DFT results

r2SCAN gives MgHf2N3 [P-3m1, no. 164] a volume per atom of 11.3 Å^3/atom.
r²SCAN+rVV10, for the best-conducting or the mean polarisation gives PbYMn2Te8 [Pmma, no. 51] (wavelength: 633, thickness: 10) (remark: above a zero of ε1 at 1.25 eV that is too damped to count) an energy of the lowest-lying plasmon mode for the most conducting or the mean polarization of 15.49 eV.
r2SCAN gives ScHS [P42mc, no. 105] a volume per atom of 12.5 Å^3/atom.
Meep, on r²SCAN with the gap of HSE06 predicts that SrTi2SnO6 [Fm-3m, no. 225] has an extinction ratio of the wire grid at 248 nm of 42.8 dB and a wire-grid transmission for the passed polarisation at 248 nm of 34 %.
PBE0 predicts that vaterite-type LuBO3 [C2/c, no. 15] has a high-frequency dielectric constant of 3.24, a min ω_opt(Γ) of 79 cm⁻¹ and a maximum phonon frequency ω_max at Γ (with NAC) of 1240 cm⁻¹.
r2SCAN gives Ca2Pd2Sn [C2/c, no. 15] a magnetic moment of 0.00 μB per atom.
r2SCAN gives CaPd3P [Aea2, no. 41] a volume per atom of 17.8 Å^3/atom.
r²SCAN+rVV10 predicts that a (210)-oriented surface of Cs2GaSb2 [Pnma, no. 62] has an ionization potential of 3.28 eV.
TASK gives BeCN2 [Amm2, no. 38] a theoretical direct–fundamental bandgap difference (TASK) of 0.83 eV.
r2SCAN predicts that In3GaTeSe3 [R3m] has a density ρ of 5.21 g/cm^3, an energy above the convex hull of competing phases of 16 meV/atom and an E_coh of 3.10 eV per atom.
HSEsol predicts that BaZn3O4 [Cmc21, no. 36] has a magnetic moment of 0.00 μB per atom.
PBEsol gives a (110)-oriented surface of Cs3Bi2V2O8(AsO4) [C2/c, no. 15] a surface formation energy of 0.32 J/m².
r²SCAN+rVV10 gives CaMgTe2 [R-3m] a volume per atom of 28.9 Å^3/atom.
Boltzmann equation in PET-MAD, on a structure that the potential relaxed and DFT didn't gives RbZnInAs2 [I-4m2, no. 119] (temperature: 300) a coherence fraction κC/κL at 300 K (MLIP, BTE) of 10.47 %, a four-phonon scattering fraction for heat-carrying phonons at 300 K (BTE, MLIP) of 18.1 %, a mean free path above which phonons carry half of the heat at 300 K (Boltzmann transport, machine-learned potential) of 9.5 nm, a κph(300 K) along a from Boltzmann transport with a machine-learned force field of 1.36 W/m·K, a lattice thermal conductivity along the b axis at 300 K from the Boltzmann transport equation with a machine-learning potential of 1.36 W/m·K and a κL,c(300 K) from MLIP + phonon BTE of 0.61 W/m·K.
r²SCAN, harmonic gives CsSnBi [Pnma, no. 62] a minimum optical phonon frequency at q = 0 (r2SCAN, imaginary given as negative) of 13 cm⁻¹, a r2SCAN wavenumber of the highest optical mode at Γ excluding the non-analytical term of 184 cm⁻¹, a lowest cell-doubling phonon frequency (r2SCAN, negative if imaginary) of 8 cm⁻¹, a largest imaginary phonon frequency (r2SCAN, given as negative, 0 if none) of 0 cm⁻¹, a maximum phonon frequency (r2SCAN) of 184 cm⁻¹ and a ⟨ωph⟩ (r2SCAN) of 68 cm⁻¹.
r²SCAN+rVV10 predicts that a (10-14)-oriented surface of NiPtSe2Br2 [P-3m1, no. 164] has a surface formation energy of 0.61 J/m².
HSE06 predicts that Sb4B2O9 [Pmmn, no. 59] has a theoretical direct band gap of 4.30 eV, a theoretical Eg^SOC of 4.11 eV, a density ρ of 3.22 g/cm^3 and an energy above the convex hull of competing phases of 13 meV/atom.
r2SCAN gives a (211)-oriented surface of A15 Mo3Ge a WF of 4.24 eV.
r2SCAN predicts that ZnNi(BO3)2 [R-3, no. 148] has a modulus of rigidity (G) of 91 GPa and a modulus of elasticity of 233 GPa.
Boltzmann transport with scattering in proportion to the density of states (r²SCAN's bands fitted to HSE06's, with spin-orbit coupling) predicts that Li2LaScCd2Sb2As2 [P-3m1, no. 164] (temperature: 300, bands: hse06, doping: 20) has a thermopower at 300 K for electron doping of 10²⁰ cm⁻³ in the DOS scattering model of -144 uV/K and a Seebeck coefficient α at 300 K for 10²⁰ cm⁻³ hole doping with relaxation time τ ∝ 1/DOS of -17 uV/K.
r2SCAN gives Ba12Hf6Zr5TiO36 [C2/m, no. 12] (remark: without LO-TO splitting) a maximum zone-center phonon frequency (no LO-TO splitting) of 803 cm⁻¹.
Boltzmann equation in r²SCAN gives MnGe3O8 [Immm, no. 71] (temperature: 300) (remark: without scattering by spins) a directionally averaged lattice thermal conductivity κL at 300 K from the r2SCAN phonon BTE of 39.06 W/m·K, a κ_lat along the lowest-conductivity axis (T = 300 K, r²SCAN) of 31.8 W/m·K and a lattice thermal conductivity anisotropy ratio κ_max/κ_min at 300 K (BTE, r2SCAN) of 1.58.
r2SCAN predicts that a (100)-oriented surface of Sn3As4 [P-43m, no. 215] has an ionization potential of 5.04 eV.
r2SCAN predicts that a (110)-oriented surface of Cs2Se2S [Pmn21, no. 31] has an ionization potential of 3.78 eV.
Boltzmann equation in PET-OMAD, on a structure that the potential relaxed and DFT didn't predicts that BN [P63/mmc, no. 194] (temperature: 300, grain: 20) has an average lattice thermal conductivity at 300 K for a grain size of 20 nm (BTE, machine-learning potential) of 43.76 W/m·K.
r2SCAN predicts that BaPbFeNbO6 [Pmn21] has a largest atomic magnetic moment of 3.85 μ_B, a net magnetization of 0.00 T and a magnetic energy difference ΔE = E_other − EFM (lowest-energy other order) of -24 meV per magnetic atom.
DD-r²SCANH predicts that Rb2Er(SeO3)F3 [R3m] (remark: 4f levels left out) has an offset of the lowest direct gap above the band gap computed with DD-r²SCANH of 0.00 eV.
r²SCAN+rVV10 gives Sb2TeSe2 [Pnma, no. 62] a magnetic moment of 0.00 μB per atom.
r²SCANh gives SrBi2Nb8O8F32 [P2, no. 3] a theoretical Eg^SOC of 5.14 eV, a density ρ of 3.89 g/cm^3 and an energy above the convex hull of competing phases of 40 meV/atom.
DD-RSH-CAM with spin-orbit coupling predicts that KSrTiTaO6 [F-43m, no. 216] has a theoretical DD-RSH-CAM minimum direct gap minus fundamental gap of 0.00 eV.
r²SCAN+U gives BaLaNiNbO6 [P21/m] a modulus of rigidity (G) of 73 GPa and a modulus of elasticity of 186 GPa.
r2SCAN gives Ba4Al6O13 [I-43m, no. 217] a volume per atom of 17.6 Å^3/atom.